We ran r2SCAN + spin-orbit coupling on electrons in triclinic SrGeO3 (P-1) and found that its 300 K Seebeck coefficient when doped to 1e+18 carriers per cubic centimeter is -385 μV/K, its 300 K Seebeck coefficient when doped to 1e+19 carriers per cubic centimeter is -196 μV/K and its 300 K Seebeck coefficient when doped to 1e+20 carriers per cubic centimeter is -60 μV/K.

When holes in famatinite-type Cu3SbSe4 is calculated with r2SCAN + spin-orbit coupling (remark: The undoped crystal's own electrons and holes change the coefficient by 10 μV/K or more up to 10²¹ per cm³ at 300 K, up to 10²¹ at 600 K and up to 10²¹ at 900 K, and the second set's often at heavier doping and lower temperature too. Those values hang on the overlap, and on giving electrons and holes the same relaxation time. r2SCAN can close a real gap. HSE06 gives these bands no gap), the 300 K Seebeck coefficient when doped to 1e+18 carriers per cubic centimeter is 22 μV/K, the 300 K Seebeck coefficient when doped to 1e+19 carriers per cubic centimeter is 22 μV/K, the 300 K Seebeck coefficient when doped to 1e+20 carriers per cubic centimeter is 22 μV/K and the 300 K Seebeck coefficient when doped to 1e+21 carriers per cubic centimeter is 23 μV/K.

When electrons in SrPt4As6 (C2/c) is calculated with HSE06 + spin-orbit coupling, the 300 K Seebeck coefficient when doped to 1e+18 carriers per cubic centimeter is -407 μV/K, the 300 K Seebeck coefficient when doped to 1e+19 carriers per cubic centimeter is -217 μV/K, the 300 K Seebeck coefficient when doped to 1e+20 carriers per cubic centimeter is -73 μV/K and the 300 K Seebeck coefficient when doped to 1e+21 carriers per cubic centimeter is -24 μV/K.

We ran r2SCAN + spin-orbit coupling on electrons in triclinic VZn2BiO6 (P-1) and found that its 300 K Seebeck coefficient when doped to 1e+18 carriers per cubic centimeter is -732 μV/K, its 300 K Seebeck coefficient when doped to 1e+19 carriers per cubic centimeter is -534 μV/K, its 300 K Seebeck coefficient when doped to 1e+20 carriers per cubic centimeter is -336 μV/K and its 300 K Seebeck coefficient when doped to 1e+21 carriers per cubic centimeter is -143 μV/K.

We ran r2SCAN + spin-orbit coupling on electrons in vacancy-ordered double perovskite Rb2TeBr6 and found that its 300 K Seebeck coefficient when doped to 1e+18 carriers per cubic centimeter is -502 μV/K, its 300 K Seebeck coefficient when doped to 1e+19 carriers per cubic centimeter is -306 μV/K, its 300 K Seebeck coefficient when doped to 1e+20 carriers per cubic centimeter is -131 μV/K and its 300 K Seebeck coefficient when doped to 1e+21 carriers per cubic centimeter is -33 μV/K.

When holes in tetragonal MoMgSr2O6 is calculated with r2SCAN + spin-orbit coupling, the 300 K Seebeck coefficient when doped to 1e+18 carriers per cubic centimeter is 744 μV/K, the 300 K Seebeck coefficient when doped to 1e+19 carriers per cubic centimeter is 545 μV/K, the 300 K Seebeck coefficient when doped to 1e+20 carriers per cubic centimeter is 347 μV/K and the 300 K Seebeck coefficient when doped to 1e+21 carriers per cubic centimeter is 156 μV/K.

We ran HSE06 + spin-orbit coupling on holes in HgSnS (P3m1) and found that its 300 K Seebeck coefficient when doped to 1e+18 carriers per cubic centimeter is 522 μV/K, its 300 K Seebeck coefficient when doped to 1e+19 carriers per cubic centimeter is 324 μV/K, its 300 K Seebeck coefficient when doped to 1e+20 carriers per cubic centimeter is 135 μV/K and its 300 K Seebeck coefficient when doped to 1e+21 carriers per cubic centimeter is 27 μV/K.

When holes in monoclinic Na5P3O10 (C2/c) is calculated with r2SCAN + spin-orbit coupling (remark: The holes are so heavy that they may hop rather than move in bands, which the calculation assumes), the 300 K Seebeck coefficient when doped to 1e+18 carriers per cubic centimeter is 812 μV/K, the 300 K Seebeck coefficient when doped to 1e+19 carriers per cubic centimeter is 613 μV/K, the 300 K Seebeck coefficient when doped to 1e+20 carriers per cubic centimeter is 415 μV/K and the 300 K Seebeck coefficient when doped to 1e+21 carriers per cubic centimeter is 216 μV/K.

We ran r2SCAN + spin-orbit coupling on holes in hexagonal WZnN2 (P6_3/mmc) (remark: The undoped crystal's own electrons and holes change the coefficient by 10 μV/K or more up to 10¹⁸ per cm³ at 600 K and up to 10¹⁹ at 900 K, and the second set's often at heavier doping and lower temperature too. Those values, of which some even have their sign reversed, hang on the gap, and on giving electrons and holes the same relaxation time. r2SCAN usually makes a gap too narrow. HSE06 gives these bands a gap of 0.95 eV) and found that its 300 K Seebeck coefficient when doped to 1e+18 carriers per cubic centimeter is 438 μV/K, its 300 K Seebeck coefficient when doped to 1e+19 carriers per cubic centimeter is 243 μV/K and its 300 K Seebeck coefficient when doped to 1e+20 carriers per cubic centimeter is 85 μV/K.

When electrons in tetragonal SnCa3Te4 (P4/mmm) is calculated with r2SCAN + spin-orbit coupling (remark: The undoped crystal's own electrons and holes change the coefficient by 10 μV/K or more up to 10¹⁸ per cm³ at 900 K, and the second set's often at heavier doping and lower temperature too. Those values hang on the gap, and on giving electrons and holes the same relaxation time. r2SCAN usually makes a gap too narrow. HSE06 gives these bands a gap of 0.86 eV), the 300 K Seebeck coefficient when doped to 1e+18 carriers per cubic centimeter is -388 μV/K, the 300 K Seebeck coefficient when doped to 1e+19 carriers per cubic centimeter is -199 μV/K, the 300 K Seebeck coefficient when doped to 1e+20 carriers per cubic centimeter is -76 μV/K and the 300 K Seebeck coefficient when doped to 1e+21 carriers per cubic centimeter is -26 μV/K.

We ran r2SCAN + spin-orbit coupling on holes in monoclinic SnCaBa2S4 (P2/m) and found that its 300 K Seebeck coefficient when doped to 1e+18 carriers per cubic centimeter is 492 μV/K, its 300 K Seebeck coefficient when doped to 1e+19 carriers per cubic centimeter is 303 μV/K, its 300 K Seebeck coefficient when doped to 1e+20 carriers per cubic centimeter is 165 μV/K and its 300 K Seebeck coefficient when doped to 1e+21 carriers per cubic centimeter is 85 μV/K.

We ran r2SCAN + spin-orbit coupling on holes in Sr2O(CN2) (R-3m) and found that its 300 K Seebeck coefficient when doped to 1e+18 carriers per cubic centimeter is 634 μV/K, its 300 K Seebeck coefficient when doped to 1e+19 carriers per cubic centimeter is 437 μV/K, its 300 K Seebeck coefficient when doped to 1e+20 carriers per cubic centimeter is 250 μV/K and its 300 K Seebeck coefficient when doped to 1e+21 carriers per cubic centimeter is 113 μV/K.

When holes in rhombohedral CaAl2O7B2 (R-3c) is calculated with r2SCAN + spin-orbit coupling (remark: The holes are so heavy that they may hop rather than move in bands, which the calculation assumes), the 300 K Seebeck coefficient when doped to 1e+18 carriers per cubic centimeter is 797 μV/K, the 300 K Seebeck coefficient when doped to 1e+19 carriers per cubic centimeter is 599 μV/K, the 300 K Seebeck coefficient when doped to 1e+20 carriers per cubic centimeter is 401 μV/K and the 300 K Seebeck coefficient when doped to 1e+21 carriers per cubic centimeter is 208 μV/K.

When holes in orthorhombic ScYBa2S5 (Cmc2_1) is calculated with r2SCAN + spin-orbit coupling, the 300 K Seebeck coefficient when doped to 1e+18 carriers per cubic centimeter is 482 μV/K, the 300 K Seebeck coefficient when doped to 1e+19 carriers per cubic centimeter is 286 μV/K, the 300 K Seebeck coefficient when doped to 1e+20 carriers per cubic centimeter is 115 μV/K and the 300 K Seebeck coefficient when doped to 1e+21 carriers per cubic centimeter is 46 μV/K.

We ran HSE06 + spin-orbit coupling on holes in orthorhombic Ti2PbO5 (Pmmn) and found that its 300 K Seebeck coefficient when doped to 1e+18 carriers per cubic centimeter is 615 μV/K, its 300 K Seebeck coefficient when doped to 1e+19 carriers per cubic centimeter is 418 μV/K, its 300 K Seebeck coefficient when doped to 1e+20 carriers per cubic centimeter is 227 μV/K and its 300 K Seebeck coefficient when doped to 1e+21 carriers per cubic centimeter is 74 μV/K.

We ran r2SCAN + spin-orbit coupling on holes in monoclinic Bi2Ir (P2_1/c) (remark: The undoped crystal's own electrons and holes change the coefficient by 10 μV/K or more up to 10²⁰ per cm³ at 300 K, up to 10²⁰ at 600 K and up to 10²¹ at 900 K, and the second set's often at heavier doping and lower temperature too. Those values, of which some even have their sign reversed, hang on the overlap, and on giving electrons and holes the same relaxation time. HSE06 gives these bands a gap of 0.07 eV) and found that its 300 K Seebeck coefficient when doped to 1e+18 carriers per cubic centimeter is 28 μV/K, its 300 K Seebeck coefficient when doped to 1e+19 carriers per cubic centimeter is 51 μV/K, its 300 K Seebeck coefficient when doped to 1e+20 carriers per cubic centimeter is 117 μV/K and its 300 K Seebeck coefficient when doped to 1e+21 carriers per cubic centimeter is 61 μV/K.